Calculated properties

ωB97X-D3(BJ) gives gaseous OsO2Cl (name: chlorodioxoosmium) a Os-O distance (center to ligand) of 1.670 Å, a Os-Cl distance of 2.199 Å, a Cl-Os-O angle of 117 degrees and a O-Os-O angle of 125 degrees.
ωB97M-V//ωB97X-D3(BJ) predicts that gaseous V(OMe)3 (name: trimethoxovanadium) (remark: not checked against measurements) has a vertical ionization energy of 7.60 eV, an adiabatic ionization energy of 6.75 eV, an adiabatic electron affinity of 0.80 eV and an anion vertical detachment energy of 1.59 eV.
rev-vdW-DF2//r2SCAN+rVV10 predicts that EtI adsorbed on hydroxylated α-Al2O3(0001), with 15.3 bridging OH per nm² (molecular adsorption, coverage 0.73 nm⁻²) (remark: not checked against measurements) has an adsorption energy (negative if bound) of -0.48 eV.
PBEsol ΔSCF on r2SCAN+rVV10 geometries gives a C atom (in C6H15O3Si; bonded to 3 H and C; 2.7 Å above the adsorbate-free surface's top heavy atom) of reacted Si(OEt)4 (split into C6H15O3Si (on Ir and O) and C2H5O (on Ir)) on 0.25 ML O(fcc)/Ir(111)-(2×2) (adsorption density 0.98 nm⁻²) (remark: not checked against measurements; other products may be lower) a core-level C 1s binding-energy shift (relative to C bonded to 3 H and C in gaseous Si(OEt)4, after adding the adsorbate-free surface's work function) of -0.54 eV.
RPBE on rescaled r2SCAN geometries gives a free-standing 1.14 nm diameter [2-1-10] nanowire of hexagonal TaN [P-6m2] (longitudinal transport at 300 K, one 28-atom Ta<sub>14</sub>N<sub>14</sub> unit per period) (remark: not checked against measurements) a ballistic conductance (Fermi level shifted by -0.2 eV) of 7.09 G₀, a ballistic conductance (Fermi level shifted by -0.1 eV) of 6.51 G₀, a ballistic conductance (Fermi level shifted by +0.1 eV) of 4.84 G₀ and a ballistic conductance (Fermi level shifted by +0.2 eV) of 5.67 G₀.
scalar-relativistic CCSD(T) predicts that a neutral P atom interacting with a neutral Cr atom in vacuum (ΔE = E<sub>pair</sub> − ΣE_atom, lowest electronic state identified) (remark: not checked against measurements) has an interaction energy (0.5 Å apart) of 762.4 eV, an interaction energy (0.6 Å apart) of 451.3 eV, an interaction energy (0.7 Å apart) of 283.0 eV, an interaction energy (0.8 Å apart) of 173.2 eV, an interaction energy (0.9 Å apart) of 104.4 eV and an interaction energy (1 Å apart) of 63.84 eV.
RPBE on rescaled r2SCAN geometries gives a free-standing 1.47 nm thick (110) film of cubic AlRh [Pm-3m] (7 monolayers) a density of states at the Fermi level of 0.296 states/(eV atom).
PBE0-D3(BJ)/SMD//B3LYP-D4 with no outer waters gives the aqueous conversion of [Ni(SO4)2(H2O)4]²⁻ (octahedral, triplet, ligand bound by 2 sulfuryl O) to [Ni(SO4)2(H2O)3]²⁻ (octahedral, triplet, ligand bound by 3 sulfuryl O) (balanced by liquid water; ligand, in any protonation state: sulfate) (remark: not checked against measurements) a standard Gibbs energy change at 25 °C of 12.1 kJ/mol.
r2SCAN ΔSCF on r2SCAN+rVV10 geometries predicts that a C atom (in C6H18HfN3; bonded to 3 H and N; one of 6 alike) of the adsorbed product of the step Hf(NMe2)4 → Hf(NMe2)3* + NMe2* on adsorbate-free Al (111) facet (adsorption density 0.91 nm⁻²) (remark: its lab check passed, but had no case like this; the product may have lower forms; the hole is probably overscreened in this small cell; a charge-transfer final state, so the main line may lie higher) has a core-level C 1s binding energy (from the Fermi level, calibrated to one measured line) of 286.24 eV.
rev-vdW-DF2 predicts that the reaction CF2O* → CFO* + F* on Co(0001) (remark: not checked against measurements) has a reaction energy (each species adsorbed separately) of -0.99 eV.
optB88-vdW//r2SCAN+rVV10 gives the reaction Hf(NMe2)4 → Hf(NMe2)3* + NMe2* (Hf(NMe2)4 = tetrakis(dimethylamido)hafnium) at a full inhibitor layer of (diethylamino)trimethylsilane (bound by SiMe3(NEt2) → SiC7H18N* + ½ H2; 2.0 per nm²) on bare W(110) (1.48 nm² cell) (remark: not checked against measurements; an unconfirmed saddle; its electronic state is in doubt; other bonds change too; the inhibitors move aside, over an unknown barrier) an activation barrier (from the adsorbed state) of 2.27 eV.
ωB97M-V/C-PCM//B3LYP-D4 gives HCl-induced Si–H bond breaking in the silicon model cluster Si(SiH<sub>3</sub>)<sub>3</sub>–H in water (reactants plus 3 explicit H2O, preformed etchant complex conc. 1 M, direct non-adduct route) (remark: this method missed its lab check) a Gibbs energy of the reactant complex relative to the separated reactants (25 °C) of 35.2 kJ/mol, a Gibbs energy of the transition state relative to the separated reactants (Si-Cl forms, Si-H breaks and H transfer, 25 °C) of 106.7 kJ/mol and a Gibbs energy of the product complex relative to the separated reactants (25 °C) of -19.2 kJ/mol.